Simulation summary

DFT (r2SCAN) predicts that Hf₅PbSnB₈ [P6̄m2] has a Wulff shape elongation of 1, a Wulff shape flatness of 8.69, a fractional area of the dominant set of symmetry-equivalent faces on the Wulff polyhedron of 83 %, a mean surface energy of the equilibrium morphology of 0.72 J/m^2 and a sphericity Ψ of the equilibrium particle shape of 0.47.
DFT (r2SCAN) predicts that Zr₃Ta₆PbSnC₇ [P3m1] has a Wulff shape elongation of 1, a Wulff shape flatness of 1.2, a mean surface energy of the equilibrium morphology of 1.74 J/m^2, a ΔEf (5 nm particle) of -0.483 eV atom⁻¹ and a sphericity Ψ of the equilibrium particle shape of 0.87.
DFT (r2SCAN) gives Li₇SrCo₁₀Al₁₂ [P4/nmm] (remark: with most of the surface rearranged) a Wulff shape elongation of 1, a Wulff shape flatness of 4.14, a fractional area of the dominant set of symmetry-equivalent faces on the Wulff polyhedron of 67 %, a mean surface energy of the equilibrium morphology of 0.69 J/m^2 and a ΔEf (5 nm particle) of -0.241 eV atom⁻¹.
Experimentally, Ni (Fm-3m) has a mean surface energy of 2.385 J/m² (high temperature, printed temperature unit doubtful). DFT (r2SCAN) gives Ni a Wulff shape elongation of 1, a Wulff shape flatness of 1, a mean surface energy of the equilibrium morphology of 2.27 J/m^2, a ΔEf (5 nm particle) of 0.191 eV atom⁻¹ and a sphericity Ψ of the equilibrium particle shape of 0.93.
DFT (r2SCAN) gives Hf8O15F2 [C2/c] a Wulff shape elongation of 1.08, a Wulff shape flatness of 1.69, a fractional area of the dominant set of symmetry-equivalent faces on the Wulff polyhedron of 42 %, a mean surface energy of the equilibrium morphology of 1.08 J/m^2, a ΔEf (5 nm particle) of -3.681 eV atom⁻¹ and a sphericity Ψ of the equilibrium particle shape of 0.85.
DFT (r2SCAN) gives In₆IrO₁₂ [R3̄] a Wulff shape elongation of 1, a Wulff shape flatness of 1.28, a fractional area of the dominant set of symmetry-equivalent faces on the Wulff polyhedron of 59 %, a mean surface energy of the equilibrium morphology of 0.98 J/m^2, a ΔEf (5 nm particle) of -1.488 eV atom⁻¹ and a sphericity Ψ of the equilibrium particle shape of 0.87.
DFT (r2SCAN) gives Co₅As₂ [P6₃cm] a Wulff shape elongation of 1.05, a Wulff shape flatness of 1, a mean surface energy of the equilibrium morphology of 1.33 J/m^2 and a ΔEf (5 nm particle) of 0.138 eV atom⁻¹.
r2SCAN+rVV10 gives KNaSr₃Ir₈Si₈ [Cmmm] a Wulff shape elongation of 1, a Wulff shape flatness of 7.4, a fractional area of the dominant set of symmetry-equivalent faces on the Wulff polyhedron of 79 %, a mean surface energy of the equilibrium morphology of 0.51 J/m^2, a ΔEf (5 nm particle) of -0.668 eV atom⁻¹ and a sphericity Ψ of the equilibrium particle shape of 0.52.
DFT (r2SCAN) predicts that LiTcO4 [P-1] has a Wulff shape elongation of 1.33, a Wulff shape flatness of 1.11, a fractional area of the dominant set of symmetry-equivalent faces on the Wulff polyhedron of 27 %, a mean surface energy of the equilibrium morphology of 0.16 J/m^2, a ΔEf (5 nm particle) of -1.772 eV atom⁻¹ and a sphericity Ψ of the equilibrium particle shape of 0.85.
r2SCAN+rVV10 predicts that ScTe [P6₃/mmc] has a Wulff shape elongation of 1.18, a Wulff shape flatness of 1, a mean surface energy of the equilibrium morphology of 0.79 J/m^2, a ΔEf (5 nm particle) of -1.187 eV atom⁻¹ and a sphericity Ψ of the equilibrium particle shape of 0.93.
r2SCAN+rVV10 predicts that CsLi₂TlTiO₄ [P1̄] (remark: with most of the surface rearranged) has a Wulff shape elongation of 1.15, a Wulff shape flatness of 1.68, a fractional area of the dominant set of symmetry-equivalent faces on the Wulff polyhedron of 38 %, a mean surface energy of the equilibrium morphology of 0.37 J/m^2, a ΔEf (5 nm particle) of -2.184 eV atom⁻¹ and a sphericity Ψ of the equilibrium particle shape of 0.86.
DFT (r2SCAN) gives Ca2PdC6 [P-6m2] a Wulff shape elongation of 1, a Wulff shape flatness of 3.25, a fractional area of the dominant set of symmetry-equivalent faces on the Wulff polyhedron of 50 %, a mean surface energy of the equilibrium morphology of 0.71 J/m^2, a ΔEf (5 nm particle) of -0.055 eV atom⁻¹ and a sphericity Ψ of the equilibrium particle shape of 0.74.
DFT (r2SCAN) gives weberite-type Gd₃NbO₇ [Cmcm] a Wulff shape elongation of 1.19, a Wulff shape flatness of 1.08, a fractional area of the dominant set of symmetry-equivalent faces on the Wulff polyhedron of 55 %, a mean surface energy of the equilibrium morphology of 1.01 J/m^2, a ΔEf (5 nm particle) of -3.450 eV atom⁻¹ and a sphericity Ψ of the equilibrium particle shape of 0.86.
As measured, HfC (phase not stated) has a mean surface energy of 2.13 J/m² (1723 K, multiphase equilibrium). DFT (r2SCAN) predicts that HfC [P6₃/mmc] has a Wulff shape elongation of 1, a Wulff shape flatness of 1.05, a fractional area of the dominant set of symmetry-equivalent faces on the Wulff polyhedron of 38 %, a mean surface energy of the equilibrium morphology of 1.96 J/m^2, a ΔEf (5 nm particle) of -0.580 eV atom⁻¹ and a sphericity Ψ of the equilibrium particle shape of 0.86.
DFT (r2SCAN) predicts that Ti₃O [P312] has a Wulff shape elongation of 1, a Wulff shape flatness of 1.07, a fractional area of the dominant set of symmetry-equivalent faces on the Wulff polyhedron of 50 %, a mean surface energy of the equilibrium morphology of 2.08 J/m^2, a ΔEf (5 nm particle) of -1.294 eV atom⁻¹ and a sphericity Ψ of the equilibrium particle shape of 0.93.
DFT (r2SCAN) gives DyGaO₃ [Fddd] (remark: with most of the surface rearranged) a Wulff shape elongation of 1, a Wulff shape flatness of 1.09, a fractional area of the dominant set of symmetry-equivalent faces on the Wulff polyhedron of 29 %, a mean surface energy of the equilibrium morphology of 1.49 J/m^2, a ΔEf (5 nm particle) of -2.881 eV atom⁻¹ and a sphericity Ψ of the equilibrium particle shape of 0.96.
r2SCAN+rVV10 gives In₇AlP₈ [F4̄3m] a Wulff shape elongation of 1, a Wulff shape flatness of 1, a fractional area of the dominant set of symmetry-equivalent faces on the Wulff polyhedron of 91 %, a mean surface energy of the equilibrium morphology of 0.89 J/m^2, a ΔEf (5 nm particle) of -0.212 eV atom⁻¹ and a sphericity Ψ of the equilibrium particle shape of 0.92.
DFT (r2SCAN) predicts that BaV8O21 [P-1] has a Wulff shape elongation of 1.09, a Wulff shape flatness of 1.93, a fractional area of the dominant set of symmetry-equivalent faces on the Wulff polyhedron of 49 %, a mean surface energy of the equilibrium morphology of 0.45 J/m^2, a ΔEf (5 nm particle) of -2.524 eV atom⁻¹ and a sphericity Ψ of the equilibrium particle shape of 0.81.
DFT (r2SCAN) gives Hf₃BN₂ [Immm] a Wulff shape elongation of 1.01, a Wulff shape flatness of 1.01, a mean surface energy of the equilibrium morphology of 1.67 J/m^2, a ΔEf (5 nm particle) of -1.379 eV atom⁻¹ and a sphericity Ψ of the equilibrium particle shape of 0.81.
r2SCAN+rVV10 predicts that Ag2MgSnSe4 [I-42m] (remark: with most of the surface rearranged) has a Wulff shape elongation of 1, a Wulff shape flatness of 1.35, a fractional area of the dominant set of symmetry-equivalent faces on the Wulff polyhedron of 43 %, a mean surface energy of the equilibrium morphology of 0.45 J/m^2, a ΔEf (5 nm particle) of -0.450 eV atom⁻¹ and a sphericity Ψ of the equilibrium particle shape of 0.91.
r2SCAN+rVV10 gives CsBa3I6 [P21/m] a Wulff shape elongation of 1.16, a Wulff shape flatness of 1.11, a fractional area of the dominant set of symmetry-equivalent faces on the Wulff polyhedron of 16 %, a mean surface energy of the equilibrium morphology of 0.25 J/m^2, a ΔEf (5 nm particle) of -1.802 eV atom⁻¹ and a sphericity Ψ of the equilibrium particle shape of 0.93.
r2SCAN+rVV10 predicts that RbPt₂IrSe₆ [C2/m] has a Wulff shape elongation of 1.19, a Wulff shape flatness of 1.3, a fractional area of the dominant set of symmetry-equivalent faces on the Wulff polyhedron of 22 %, a mean surface energy of the equilibrium morphology of 0.59 J/m^2, a ΔEf (5 nm particle) of -0.428 eV atom⁻¹ and a sphericity Ψ of the equilibrium particle shape of 0.91.
r2SCAN+U predicts that Ni₄GeO₆ [C2/m] has a Wulff shape elongation of 1.26, a Wulff shape flatness of 1.01, a fractional area of the dominant set of symmetry-equivalent faces on the Wulff polyhedron of 62 %, a mean surface energy of the equilibrium morphology of 1.09 J/m^2, a ΔEf (5 nm particle) of -1.294 eV atom⁻¹ and a sphericity Ψ of the equilibrium particle shape of 0.85.
DFT (r2SCAN) predicts that V₆O₁₃ [C2/m] has a Wulff shape elongation of 1.16, a Wulff shape flatness of 1.88, a fractional area of the dominant set of symmetry-equivalent faces on the Wulff polyhedron of 50 %, a mean surface energy of the equilibrium morphology of 0.63 J/m^2, a ΔEf (5 nm particle) of -2.523 eV atom⁻¹ and a sphericity Ψ of the equilibrium particle shape of 0.79.